Calculated properties

α-Al2O3 (No. 167), W interstitial defect (W_i), spin-polarized, total moment 0 μB at charge state +6 and 1 μB at charge state +5, not the lowest-energy structure but a metastable one at charge state +5; HSE06 (remark: the same atoms are lower as another defect; one charge is never the lowest (negative U); an unsure charge correction); transition level (+6/+5) above Ev: 0.23 eV; transition level (+6/+5) below Ec: 7.88 eV
monoclinic ZrO2 (No. 14), C interstitial defect (C_i), spin-polarized, total moment 1 μB at charge state +3 and 0 μB at charge state +2, not the lowest-energy structure but a metastable one at charge state +2; DD-r²SCAN (remark: one charge is never the lowest (negative U)); triple donor level (+3/+2) above Ev: 3.01 eV; triple donor level (+3/+2) below Ec: 3.00 eV
Ge-I, P–vacancy pair (Vac_Ge–P_Ge), total spin moment of 1 μB in the 0 charge state and 0 μB in the -1 charge state; HSE06 (remark: the spin is unsure; depends on the cell's size); acceptor level (0/−1) above Ev: 0.16 eV; acceptor level (0/−1) below Ec: 0.63 eV
wurtzite GaN (No. 186), Li-Li pair (Li_i–Li_Ga), lowest formation energy configuration for each q; HSEsol (remark: not checked against measurements); donor level (+1/0) above Ev: 0.20 eV; d(ET − EV)/dp, +1/0 level: -9 meV/GPa; pressure dependence of the (+1/0) level depth below EC, d(EC − ET)/dP: 45 meV/GPa
4H-SiC, Ti-Be pair (Ti_Si–Be_Si), lowest formation energy configuration for each q; HSE06 (remark: the spin is unsure; not checked against measurements); acceptor level (0/−1) above Ev: 0.47 eV; d(ET − EV)/dp, 0/-1 level: 4 meV/GPa; pressure dependence of the (0/-1) level depth below EC, d(EC − ET)/dP: -2 meV/GPa
cubic Sc2O3, vacancy-Al pair (Vac_O–Al_Sc), lowest formation energy configuration for each q; DD-r²SCAN (remark: its two charges lie on unlike sites or axes; not checked against measurements); double donor level (+2/+1) above Ev: 4.27 eV; d(ET − EV)/dp, +2/+1 level: -12 meV/GPa; pressure dependence of the (+2/+1) level depth below EC, d(EC − ET)/dP: 21 meV/GPa
HfSiO4 (No. 141), substitutional Zn impurity at the Hf site (Zn_Hf), total spin moment of 2 μB in the +2 charge state and 1 μB in the +1 charge state; HSE06 (remark: the same atoms are lower as another defect); double donor level (+2/+1) above Ev: 0.08 eV; double donor level (+2/+1) below Ec: 7.16 eV
monoclinic HfO2, W-Sn pair (W_Hf–Sn_Hf), lowest formation energy configuration for each q; r2SCAN (remark: its two charges lie on unlike sites or axes; not checked against measurements); double donor level (+2/+1) above Ev: 2.34 eV; d(ET − EV)/dp, +2/+1 level: 0 meV/GPa; pressure dependence of the (+2/+1) level depth below EC, d(EC − ET)/dP: 5 meV/GPa
wurtzite BeO (P63mc), interstitial Au; DD-RSH-CAM (remark: a lower state may be missing; spin-orbit coupling matters here, and is left out; the carriers may be the host's own; less sure for a partly filled d or f shell; a charge may not be stable; the host's gap may be too wide; this method missed its lab check); transition level (+4/+3) above Ev: 1.31 eV; transition level (+4/+3) below Ec: 10.35 eV
Al7BN8 (No. 8), substitutional Au impurity at the Al site (Au_Al), ordered compound, not a random alloy, Wyckoff site 4b, 4 × N at d_avg = 1.90 Å; DD-RSH-CAM (remark: spin-orbit coupling matters here, and is left out; less sure for a partly filled d or f shell); double donor level (+2/+1) above Ev: 0.56 eV; double donor level (+2/+1) below Ec: 5.33 eV; donor level (+1/0) above Ev: 1.94 eV; donor level (+1/0) below Ec: 3.96 eV; transition level (0/−2) above Ev: 2.91 eV; transition level (0/−2) below Ec: 2.98 eV
YAl3N4 (No. 8), substitutional K impurity at the Y site (K_Y), alloy with ordered site occupancies; G0W0@r²SCAN + r²SCAN relaxation energies (remark: the host's gap may be too narrow; not converged with the cell's size; not checked against measurements); double acceptor level (−1/−2) above Ev: 1.83 eV
ZnTe (F-43m), Ge on Zn's site, net spin 1 μB at charge +1 and 0 μB at charge 0; DD-r²SCAN; donor level (+1/0) above Ev: 0.93 eV; donor level (+1/0) below Ec: 1.56 eV
monoclinic Ga2O3, O-In pair (O_i–In_Ga), lowest formation energy configuration for each q; DD-r²SCAN (remark: the pair may not be bound; not checked against measurements); donor level (+1/0) above Ev: 2.10 eV; d(ET − EV)/dp, +1/0 level: -6 meV/GPa; pressure dependence of the (+1/0) level depth below EC, d(EC − ET)/dP: 51 meV/GPa